Computed values

## SnH₃(SiH₃) → SnH₂(SiH₃) + H (gas phase)
PBE0-D3(BJ)//ωB97X-D3(BJ) results
remark: not checked against measurements
bond dissociation energy D_0: 3.02 eV

## gas-phase dissociation SnHMe → SnMe + H
PBE0-D3(BJ)//ωB97X-D3(BJ) results
remark: not checked against measurements
bond dissociation energy D_0: 2.50 eV

## TiF₄(NH₃) → TiF₄ + NH₃ (gas phase)
ωB97M-V//ωB97X-D3(BJ) results
remark: not checked against measurements
bond dissociation energy D_0: 0.75 eV

## gas-phase dissociation SnMeEt → SnMe + C2H5
r²SCAN-D4//ωB97X-D3(BJ) results
remark: not checked against measurements
bond dissociation energy D_0: 1.93 eV

## the gas-phase dissociation AlH2(nBu) → AlH(nBu) + H
B2GP-PLYP-D3(BJ)//ωB97X-D3(BJ) results
remark: not checked against measurements
bond dissociation energy D_0: 3.53 eV

## Mn(CO) → Mn + CO (gas phase)
PBE0-D3(BJ)//ωB97X-D3(BJ) results
remark: not checked against measurements
bond dissociation energy D_0: 0.02 eV

## the gas-phase dissociation Mo(CO)(NH3) → Mo(CO) + NH3
ωB97M-V//ωB97X-D3(BJ) results
remark: not checked against measurements
bond dissociation energy D_0: 1.12 eV

## gas-phase dissociation Zr(OEt)2 → Zr(OEt) + OEt
B2GP-PLYP-D3(BJ)//ωB97X-D3(BJ) results
remark: not checked against measurements; a ground state's spin is unsure; spin-contaminated; a structure keeps a stray imaginary mode
bond dissociation energy D_0: 4.96 eV

## ZrF₄(C₂H₄) → ZrF₄ + C₂H₄ (gas phase)
r²SCAN-D4//ωB97X-D3(BJ) results
remark: not checked against measurements
bond dissociation energy D_0: 0.33 eV

## gas-phase dissociation Ta(NtBu)Br3 → TaBr3 + NtBu
r²SCAN-D4//ωB97X-D3(BJ) results
remark: not checked against measurements; a ground state's spin is unsure
bond dissociation energy D_0: 6.27 eV

## gas-phase dissociation RuCp → Ru + Cp
CCSD(T)//ωB97X-D3(BJ) results
remark: not checked against measurements; some of this molecule's thresholds have a large triples correction; an atom's spin-orbit lowering may be too small
bond dissociation energy D_0: 3.41 eV

## gas-phase atomization of IrO to Ir + O
PBE0-D3(BJ)//ωB97X-D3(BJ) results
remark: not checked against measurements; includes a large, rough spin-orbit shift; a ground state's spin is unsure
bond dissociation energy D_0: 4.57 eV

## SiHF → SiF + H (gas phase)
r²SCAN-D4//ωB97X-D3(BJ) results
remark: not checked against measurements
bond dissociation energy D_0: 3.01 eV

## MgF₂ → MgF + F (gas phase)
PBE0-D3(BJ)//ωB97X-D3(BJ) results
remark: not checked against measurements
bond dissociation energy D_0: 5.73 eV

## the gas-phase dissociation GeMe3(SiMe3) → GeMe3 + SiMe3
PBE0-D3(BJ)//ωB97X-D3(BJ) results
remark: not checked against measurements
bond dissociation energy D_0: 3.16 eV

## the gas-phase dissociation PCl2(OtBu) → PCl(OtBu) + Cl
B2GP-PLYP-D3(BJ)//ωB97X-D3(BJ) results
remark: not checked against measurements
bond dissociation energy D_0: 3.39 eV